Task: estimate the r2SCAN result for ScGeAsS$_{2}$ (space group Pmn2$_{1}$, orthorhombic).
Answer: bulk modulus 50 GPa, shear modulus 35 GPa and Young's modulus 84 GPa

Task: estimate the r2SCAN+rVV10 result for calcium copper sulfide (CaCu$_{2}$S$_{2}$) (space group P-3m1, trigonal).
Answer: density 4.55 g/cm³, energy above competing phases 16 meV/atom and cohesive energy 4.44 eV/atom

Task: estimate the r2SCAN, with a core hole result for Li$_{4}$Zn(CN$_{2}$)C (space group P-6m2, hexagonal) (element: C).
Answer: mean C 1s binding energy with a core hole 285.27 eV and range of the C 1s binding energies over the sites 4.79 eV

Task: estimate the Boltzmann equation in PET-OMAD, on a structure that the potential relaxed and DFT didn't result for calcium platinum oxide (Ca$_{2}$PtO$_{4}$) (space group Cmmm, orthorhombic) (temperature: 300).
Answer: mean lattice thermal conductivity at 300 K by the Boltzmann equation in a learned potential 19.74 W/(m K), lattice thermal conductivity in its best direction at 300 K by the Boltzmann equation in a learned potential 36.09 W/(m K), lattice thermal conductivity in its worst direction at 300 K by the Boltzmann equation in a learned potential 11.52 W/(m K), ratio of the best direction's lattice thermal conductivity to the worst's at 300 K by the Boltzmann equation in a learned potential 3.13, mean lattice thermal conductivity with one isotope of each element at 300 K by the Boltzmann equation in a learned potential 20.01 W/(m K) and mean width of the phonons, as a share of their frequency, at 300 K by the Boltzmann equation in a learned potential 1.2 %